Calculated properties

[r2SCAN+rVV10] a free-standing (100) film of 6 cation layers cut from non-polar orthorhombic (Pbcn) HfO2, indexed on a 4.9 × 5.7 × 5.2 Å cell, with 1 × (O replaced by NH) on each face per 30 Å² cell (remark: not checked against measurements): magnitude of the in-plane cation off-centering relative to the anions at the slab center = 0.048 angstrom, absolute out-of-plane polar displacement of the cations with respect to the anions at mid-film = 0.000 angstrom
[DFT-r2SCAN] Y- and Nb-codoped o-HfO2 (Pca2₁), Y at 12.5% and Nb at 12.5% of the cation sublattice, stress-free, one quasi-random Hf24Y4Nb4O64 cell, lowest unconstrained path found for polarization reversal in 32 formula units (remark: not checked against measurements): polarization switching barrier = 32.0 meV per formula unit
[DFT-r2SCAN] Pb2ZrTiO6 [R3m], Cu on Ti's site (remark: this charge state isn't settled): closest copper–oxygen distance, charge state -3 = 1.84 angstrom, off-center distance of the Cu dopant, charge state -3 = 0.93 angstrom
[B3LYP-D4/C-PCM] intermediate in the aqueous cleavage of the Si-C bond of Si(OH)3-CH2SiH3 (a cluster model of SiC or SiCO) by HF2⁻, no further explicit waters, etchant at 1 mol/L, associative path; at this point: adduct: Si–C distance to the leaving group = 1.879 angstrom, Si-F bond length (entering group) = 1.767 angstrom, angle subtended at the central atom by the added group and the leaving group = 92 degrees
[PBEsol ΔSCF on r2SCAN+rVV10 geometries] adsorbate-free Al(111), Cl atom (bonded to Al, and to Al of the surface) of intact adsorbed AlMe2Cl, coverage 0.91 per nm² (remark: its lab check passed, but had no case like this): chlorine 2p3/2 electron binding energy below the Fermi level after calibration against a single experimental peak = 199.27 eV
[r2SCAN+rVV10] amorphous SiO2 surface with an OH density of 4.1 nm⁻², reaction O-H* + SiMe2(tBu)(NMe2) → O-SiMe2(tBu)* + HNMe2 (SiMe2(tBu)(NMe2) = (tert-butyl)(dimethylamino)dimethylsilane), 1.45 nm² cell (remark: not checked against measurements; one patch of a glass that a learned potential made; the slab has a lower form): energy change of reaction from isolated reactants to adsorbed products = -1.51 eV, ΔE_rxn (separated reactants → separated products) = -1.12 eV, ΔE_des (gaseous product) = 0.40 eV
[RPBE on r2SCAN+rVV10 geometries] SrRuO3/t-KNbO3 (P4mm)/SrRuO3 (001) junction with SrO-terminated electrodes at zero bias (short circuit), 17 cation planes thick, ending in NbO2, cubic perovskite SrRuO3 strained to fit the film, abrupt single-domain model (remark: not checked against measurements; carriers spilled into the film in r2SCAN+rVV10, so barriers and fields reflect a pinned band edge, not the interface): out-of-plane electric field E_film (negative if opposed to the polarization P) = -1.7 MV/cm
[r2SCAN ΔSCF on HSE06 geometries] SiO2 on strained Si0.75Ge0.25(001) lattice-matched in plane to Si, Si atom (bonded to 3 O at 1.62 to 1.63 Å and 1 Si at 2.33 Å; 0.5 Å into the Si0.75Ge0.25 from the interface) in a stack (remark: atoms' shifts narrowly missed their lab check; one small model of the interface; the alloy is an ordered stand-in; the frozen core made Si's shifts 12% too large in test molecules): Si 2p BE shift (reference: mean peak position inside the Si0.75Ge0.25) = 2.24 eV
[rev-vdW-DF2//r2SCAN+rVV10] (01-12) face of α-AlF3 after addition of one AlF3 formula unit, reaction AlH* + 2 F* → AlHF2(g) at the added Al atom (originally bonded to 5 F), 1.92 nm² cell (remark: not checked against measurements): E_des of the etch product = 2.76 eV
[PBE0-D3(BJ)//ωB97X-D3(BJ)] gas-phase ion-pair formation e⁻ + InMe(iBu) → In(iBu)⁺ + CH3⁻ + e⁻ (remark: not checked against measurements): thermochemical threshold at 0 K = 7.92 eV
[r2SCAN+rVV10] HfF4(100) surface, top Hf atom (originally bonded to 6 F) carrying 2 Cl (the surface has 2 F fewer), 1.52 nm² cell (remark: a state may be metastable): Bader charge on Hf = 2.75 e, summed ligand Bader charge = -1.21 e, outward atomic displacement of Hf = 0.07 angstrom, shortest Hf–surface bond length = 2.11 angstrom, number of bonds still linking the Hf atom to the surface = 5
[transition-state theory on r2SCAN+rVV10] bare Cu(111), reaction [C6H6N]* + RuCp2 → C5H5* + [C6H6N]Ru(C5H5) (RuCp2 = bis(cyclopentadienyl)ruthenium) at a full inhibitor layer of aniline (bound by aniline → C6H6N* + ½ H2; 5.4 per nm²), 1.48 nm² cell, gas at 10 Pa (remark: not checked against measurements; a higher saddle may lie on the way; a surface atom is drawn up, over an unknown barrier; an inhibitor lifts off the surface, over an unknown barrier; from a constrained structure, not a true saddle; includes a rearrangement of the surface; the products lie above the transition state; the top may be a constrained point on the way into the layer; with estimated vibrations): log10(r_net / s⁻¹) per site at 150 °C, competing reactions neglected = -40.0, log10(r_net / s⁻¹) per site at 250 °C, competing reactions neglected = -32.0, log10(r_net / s⁻¹) per site at 350 °C, competing reactions neglected = -26.7
[DFT-r2SCAN] LiTaO3 [R3c, rhombohedral], LiNbO3-type structure, in tension along [0001], other stresses relaxed: lowest phonon frequency at 10% tensile strain (small-supercell wavevectors, translational modes excluded, negative if imaginary) = 3.09 THz, lowest phonon frequency at 12.5% tensile strain (small-supercell wavevectors, translational modes excluded, negative if imaginary) = 2.79 THz
[r2SCAN on r2SCAN+rVV10 geometries] H-terminated Si(100)-(2×1) (one H per dimer atom), N atom (in C10H24MoN3; bonded to 2 C and Mo) of the adsorbed product of the step Si-H* + Mo(NtBu)2(NMe2)2 → Si-Mo(NtBu)2(NMe2)* + HNMe2, coverage 0.85 per nm² (remark: the product may have lower forms): ground-state Bader charge of N = -1.20 e, Bader charge on N in the core-hole state, including the charge of the hole = -1.16 e, extra electrons in the adsorbate's Bader volumes with the core hole relative to the ground state (overestimate of charge transfer) = 0.31
[B3LYP-D4/C-PCM] second transition state in the aqueous cleavage of the Hf-O bond of Hf(OH)3-OAl(OH)2(H2O) (a cluster model of doped or mixed HfO2) by F⁻, 3 further explicit waters, etchant at 1 mol/L, a path on which the metal first binds the new group; at this point: Hf-O breaks: Hf–O distance to the leaving group = 3.270 angstrom, imaginary-mode frequency νi (magnitude) = 92 cm^-1
[CCSD(T)//ωB97X-D3(BJ)] gaseous ZrH2Cl, name: chlorodihydridozirconium (remark: not checked against measurements; a structure keeps a stray imaginary mode; a ground state's spin is unsure): adiabatic electron affinity = 1.03 eV
[ωB97M-V/SMD//B3LYP-D4] second intermediate in the aqueous cleavage of the Si-O bond of Si(OSiH3)(OH)2-OSiH3 (a cluster model of SiO2) by water (helped by H2SO4), 3 further explicit waters, etchant at 1 mol/L, its parts already together, associative path; at this point: adduct: WBI of the Si–O bond to the leaving group = 0.38, intrinsic atomic orbital partial charge on the central silicon atom = 1.88 e, charge of the departing O atom in the intrinsic atomic orbital basis = -0.84 e
[DFT-r2SCAN] isolated Al atom dissolved in sp²-bonded a-BN, charge +1, mean over cells (remark: the glass is a bond-switching model): Bader net charge qB of Al at the top of the migration barrier = 2.02 e, total magnetisation at the diffusion saddle point = 0 μ_B, d_min(Al–X), X = any atom, migration saddle point = 1.98 angstrom, strain energy of the glass at the transition state of migration = 1.68 eV
[HSE06 on r2SCAN+rVV10 geometries] wurtzite-structure ZnO with 8.33% of its cation sites occupied by Ca, (0001) film at -3% biaxial strain, one quasi-random Zn44Ca4O48 cell (remark: this method missed its lab check): calculated band gap Eg (counting any defect levels) = 2.74 eV
[transition-state theory on rev-vdW-DF2//r2SCAN+rVV10] a-Si3N4 slab terminated by NH2 (4.3 nm⁻²) and NH (4.3 nm⁻²), reaction Ru(PhEt)(Et-chd) → Ru(PhEt)* + Et-chd (Ru(PhEt)(Et-chd) = (1-ethyl-1,4-cyclohexadiene)(ethylbenzene)ruthenium), 1.16 nm² cell, gas at 10 Pa (remark: this method missed its lab check on sticking probabilities; a lower path may exist; an approximate top, which may be no true saddle; its edge-sharing tetrahedra may be unusually reactive; one patch of a glass that a learned potential made; the slab has a lower form): log10 of the reverse rate constant in s⁻¹ at 250 °C = 11.3, log10 γ (γ = reaction probability per collision) at 250 °C = -18.6
[B3LYP-D4/C-PCM] first intermediate (IM1) in the aqueous reaction of the OH⁻ ion with Si(NH2)2F-NHSiH3 (silicon nitride cluster model, Si-N cleavage), 1 further explicit water, etchant at 1 mol/L, associative path; at this point: adduct: Si–N distance to the leaving group = 1.765 angstrom, Si-O bond length (entering group) = 1.773 angstrom, angle subtended at the central atom by the added group and the leaving group = 94 degrees
[DFT-r2SCAN] N diffusion along the Σ5(310)[001] symmetric tilt GB in bcc Mo (remark: this method missed its lab check): energy of the segregated solute minus that at its most stable site in bulk Mo = -1.88 eV
[ωB97M(2) with measured sublimation enthalpies and rev-vdW-DF2's formation energy of the solid] the reaction Ti(CH3CH(CH3)O)4(g) + 3 Al(C2H5)3(g) → Al3Ti(s) + 4 CH3C(CH3)O(g) + 9 C2H4(g) + 13/2 H2(g) (remark: the same calculation in ωB97M-V missed its lab check): heat of reaction at 298 K (ΔH) = 12.38 eV
[ωB97M-V//ωB97X-D3(BJ)] gaseous PMe2(NEt2), name: (diethylamino)dimethylphosphine: contribution of nitrogen 2p atomic orbitals to the molecular orbital that loses an electron on vertical ionization = 65 %, contribution of carbon 2p atomic orbitals to the molecular orbital that loses an electron on vertical ionization = 18 %, contribution of hydrogen 1s atomic orbitals to the molecular orbital that loses an electron on vertical ionization = 8 %, RMS radius of the vertically ionized orbital = 1.7 angstrom